DFT results

non-crystalline HfO<sub>2</sub> with 6.7 surface OH groups per square nanometer, reaction O-H* + HfCp2Cl2 → O-Hf(C5H5)Cl2* + CpH (HfCp2Cl2 = dichlorobis(cyclopentadienyl)hafnium) at a full inhibitor layer of (dimethylamino)trimethylsilane (bound by SiMe3(NMe2) + H* → SiC3H9* + C2H7N; 2.5 per nm²), A = 1.19 nm² per cell | optB88-vdW//r2SCAN+rVV10 (remark: not checked against measurements; from a constrained structure, not a true saddle; one patch of a glass that a learned potential made) | transition-state energy referenced to the reactants at infinite separation 1.75 eV | activation energy from the adsorbed state 2.79 eV | change in transition-state energy on inhibition, inhibited minus uninhibited, most favourable site on each surface 2.48 eV
the reaction CO2* → CO* + O* on Si-terminated tetragonal MoSi2(112) precovered with 12.1 O per nm², 1.24 nm² cell | harmonic transition-state theory on rev-vdW-DF2 (remark: this method missed its lab check on clean surfaces' barriers; the surface itself rearranges; the layer has a lower arrangement that the search missed; the barrier may be too high, as the path starts above the reactants' lowest state; the layer rearranges into a higher form than its reference, and a lower one may exist; may include a further rebuilding of the surface) | lg(k<sub>fwd</sub>/s⁻¹) at 200 °C 1.7 | lg(k<sub>fwd</sub>/s⁻¹) at 300 °C 3.7 | lg(k<sub>fwd</sub>/s⁻¹) at 400 °C 5.1
methylated amorphous SiO<sub>2</sub> as a model for SiOCH, with 2.8 Si–CH<sub>3</sub> nm⁻² and 1.4 OH nm⁻², reaction O-H* + CoCp2 → O-Co(C5H5)* + CpH (CoCp2 = bis(cyclopentadienyl)cobalt) at a full inhibitor layer of acetic acid (bound by AcOH + OH* → C2H3O2* + H2O; 0.7 per nm²), A = 1.45 nm², P = 10 Pa | transition-state theory on HSE06-D3(BJ)//r2SCAN+rVV10 (remark: not checked against measurements; from a constrained structure, not a true saddle; one patch of a glass that a learned potential made; the slab may have a lower form; the true top may be higher; with estimated vibrations) | Arrhenius parameter E<sub>a</sub> for the rate constant from the adsorbed state at 250 °C 1.59 eV | common logarithm of the forward reaction rate coefficient (per second, from the adsorbed state) at 250 °C -3.2 | log10(k_−1/s⁻¹) for the reverse step at 250 °C 9.1 | log10 of the reactive sticking coefficient at 250 °C -14.5
indium gallium zinc oxide in P2/m, Zn monovacancy, ordered cations, spin moment of 1 μB in the -1 charge state and 0 μB in the -2 charge state | HSE06 (remark: one charge is never the lowest (negative U); such values missed their lab check) | PL band width W(0 K) for electron capture by the -1 state 0.51 eV
elementary step AlH(hfac)* → hfac* + AlH* over Ir(111), hfac: hexafluoroacetylacetonate | r2SCAN+rVV10//rev-vdW-DF2 (remark: the same calculation in rev-vdW-DF2 missed its lab check; a bond is so stretched that an adsorbate may be little more than its pieces) | activation energy from the adsorbed reactant 1.74 eV
(CH<sub>3</sub>)<sub>3</sub>CN adsorbed on Mo(110), in-plane cell area 1.75 nm² | optB88-vdW//rev-vdW-DF2 (remark: not checked against measurements) | mean formation energy per adsorbate at 0.6 per nm², referenced to CH<sub>4</sub>(g), NH<sub>3</sub>(g) and H<sub>2</sub>(g) 0.59 eV | mean formation energy per adsorbate at 1.1 per nm², referenced to CH<sub>4</sub>(g), NH<sub>3</sub>(g) and H<sub>2</sub>(g) 0.54 eV | mean formation energy per adsorbate at 1.7 per nm², referenced to CH<sub>4</sub>(g), NH<sub>3</sub>(g) and H<sub>2</sub>(g) 0.53 eV | mean formation energy per adsorbate at 2.3 per nm², referenced to CH<sub>4</sub>(g), NH<sub>3</sub>(g) and H<sub>2</sub>(g) 0.51 eV | mean formation energy per adsorbate at 2.9 per nm², referenced to CH<sub>4</sub>(g), NH<sub>3</sub>(g) and H<sub>2</sub>(g) 0.65 eV | mean formation energy per adsorbate at 3.4 per nm², referenced to CH<sub>4</sub>(g), NH<sub>3</sub>(g) and H<sub>2</sub>(g) 0.85 eV
diamond cubic Si in Fd-3m, interstitial O, charge 0, atom: Si with 1 O at 1.61 Å and 3 Si at 2.33 Å, 1.6 Å from the defect | PBEsol ΔSCF on r2SCAN geometries (remark: such values missed their lab check; one k-point can split like atoms by about 0.3 eV; the frozen core may make Si's shifts 10 to 20% too large; r2SCAN's shift here is over 25% off that measured for like bonds) | Si 2p BE shift vs. pristine crystal 0.50 eV
Ru(0001), with a quarter layer of O in hcp hollows (2×2), Mo atom (in ClMoO2; bonded to 2 O and Cl, and to O of the surface) of the adsorbed product of the step MoO2Cl2 → MoO2Cl* + Cl*, coverage 0.99 per nm² | r2SCAN on r2SCAN+rVV10 geometries (remark: the product may have lower forms) | Q<sub>Bader</sub> of Mo (ground state) 2.29 e | q<sub>Bader</sub>(Mo) with the core hole (hole charge included) 1.86 e | adsorbate's uptake of Bader electrons in response to core ionisation (overstates the charge transfer) 1.16
monoclinic zirconium(IV) oxide in P2<sub>1</sub>/c, F–H defect pair (F<sub>i</sub>–H<sub>i</sub>), defect charge +1, C1 point symmetry | PBEsol at r2SCAN's lattice | bond length r(H–O) in the defect centre 0.991 angstrom | d(H···O) from the defect H to the closest acceptor it faces 1.797 angstrom | minimum F-O bond distance at the defect site 2.185 angstrom
a-In–Ga–Zn–O with cation ratio In:Ga:Zn = 10:1:1, O atom (bonded to 4 In; 3.48 Å from the defect) at an O vacancy holding one H (charge +1; as H on metal; the missing O was bonded to 2 In and 1 Ga; nearest metals Ga at 2.0 Å, In at 2.4 Å, In at 2.7 Å, In at 3.1 Å and In at 3.3 Å) | HSE06 on r2SCAN geometries (remark: such values missed their lab check; a learned potential made the glass) | ¹⁷O NMR quadrupolar coupling parameter C_Q 2.76 MHz
hydroxylated α-Al2O3(0001), with 15.3 bridging OH per nm², F atom (bonded to Sn; accepting 2 H bonds from O; one of 2 alike) of intact adsorbed SnF4, coverage 0.73 per nm² | r2SCAN on r2SCAN+rVV10 geometries (remark: at best metastable, as a reacted form is lower; a bond of the surface opens) | Q<sub>Bader</sub> of F (ground state) -0.75 e | q<sub>Bader</sub>(F) with the core hole (hole charge included) 0.00 e | adsorbate's uptake of Bader electrons in response to core ionisation (overstates the charge transfer) 0.19 | full span of initial-state F 1s XPS shifts within the set of like atoms (highest − lowest) 0.15 eV
BeCl<sub>2</sub>(s), chain structure, space group Ibam, 2 formula units per primitive cell | rev-vdW-DF2 | density ρ 2.026 g/cm³ | smallest of the lattice parameters a, b and c 5.159 angstrom | intermediate lattice parameter 5.227 angstrom | longest unit-cell edge 9.717 angstrom | lowest Γ-point optical phonon wavenumber 77 1/cm